[r2SCAN] rhombohedral Mg₇Mo₁₂O₃₂Rb₂ in R-3m: shear modulus G = 60 GPa, elastic modulus (E) = 157 GPa
[r2SCAN] orthorhombic N₅Sc₄Zr in Cmmm: density = 4.93 g/cc, energy relative to the most stable decomposition products = 0 meV/atom, atomisation energy per atom = 6.75 eV/atom, total DOS at the Fermi energy = 0.13 per eV per atom
[r2SCAN] orthorhombic Gd₃HMgO₅(131) in Cmc2₁ (remark: may be polar): surface energy per unit area = 1.28 J/m2
[r2SCAN] orthorhombic Al₄PtSr(211) in Pmma: surface energy per unit area = 1.01 J/m2
[a learned potential, on slabs that it relaxed and DFT didn't] orthorhombic ordered Sn₀.₅Ge₀.₅Te in Pmc2₁: weighted surface energy ⟨γ⟩ from the Wulff construction (slabs optimised with an ML potential, not with DFT) = 0.37 J/m2, relative area of the predominant {hkl} family on the equilibrium crystal shape (ECS), from MLIP-optimized slabs without DFT reoptimization = 48 %, equilibrium morphology flatness from MLFF-optimised slabs without DFT re-optimisation = 1.06, Wulff shape elongation (MLIP-relaxed slabs, no DFT relaxation) = 1.15, sphericity Ψ of the Wulff construction from slabs optimized with a machine-learned interatomic potential and not with DFT = 0.87
[r2SCAN] trigonal Mo₇N₁₈Na₅Si₄ in P3m1: formation energy per atom = -0.75 eV/atom
[HSE06] monoclinic terbium sesquioxide (remark: 4f levels left out): computed minimum direct energy gap = 5.66 eV; vs lab value: Tb2O3 (Ia-3): band gap = 3.8 eV
[r2SCAN] orthorhombic AsHfNaO₅ in Pna2₁: computed Eg = 4.43 eV
[r2SCAN] monoclinic B₄K₂Mg₅N₈ in C2/c: computed Eg = 2.86 eV
[r2SCAN+U] rhombohedral chromium molybdate (Cr₂Mo₃O₁₂) in R-3c: total magnetic moment per atom = 0.00 μ_B/atom
[r2SCAN] cubic AsFeTa(100) in F-43m, without spin polarization: surface energy per unit area = 2.82 J/m2
[r2SCAN] Sc3ZrP4 in P63/mmc: density = 3.89 g/cc, energy relative to the most stable decomposition products = 43 meV/atom, atomisation energy per atom = 5.55 eV/atom, total DOS at the Fermi energy = 0.34 per eV per atom
[r2SCAN] monoclinic K₁₁La₁₃N₂S₂₃ in Pm: atomic volume = 27.9 Å³/atom
[HSE06] orthorhombic copper iron sulfide (CuFeS₂) in Pna2₁: computed Eg = 1.49 eV; vs lab value: CuFeS2 (chalcopyrite, I-42d): band gap = 0.53 eV
[HSEsol] orthorhombic ordered Sn₀.₇₅Ge₀.₂₅Se in Pmc2₁: formation energy per atom = -0.39 eV/atom
[r2SCAN] tetragonal AlGa₂Hf in P4/mmm: bulk modulus B = 108 GPa
[HSE06] tetragonal Cs₃OSb in P-4m2: computed minimum direct energy gap = 0.91 eV
[HSE06] Rb3K(TeO3)2 in P-3: computed Eg = 4.78 eV
[r2SCAN, from the elastic constants] orthorhombic Au₅Hf₁₂Os₄Re₅ in Cmmm: longitudinal elastic wave velocity of the polycrystalline aggregate = 4.37 km/s, shear-wave speed in the polycrystal = 2.34 km/s, Debye temperature (TD) derived from the elastic tensor = 299 K
[r2SCAN+rVV10] hexagonal AcCsTe₂ in P6₃/mmc, neutral vacancy on the Te sublattice (V_Te), Te-rich chemical potentials: E_form = 4.61 eV
[r2SCAN with independent particles and HSE06's gap] triclinic Ba₇HgO₂₈Sr₆ in P-1, gap: HSE06, wavelength: 589, thickness: 500: absorption coefficient at 589 nm = 0.00 per μm, maximum theoretical power conversion efficiency (PCE) of a solar absorber layer 500 nm thick = 2.0 %, high-frequency dielectric constant ε∞ in the independent-particle approximation = 3.31, Abbe coefficient = 28.8
[r2SCAN+rVV10] WC-type hafnium monosulfide(0001) in P-6m2: WF = 5.09 eV
[r2SCAN] eta-CNi₃W₃: atomic volume = 11.9 Å³/atom
[PBEsol] triclinic N₂O₃Zr₃ in P-1: atomic volume = 14.1 Å³/atom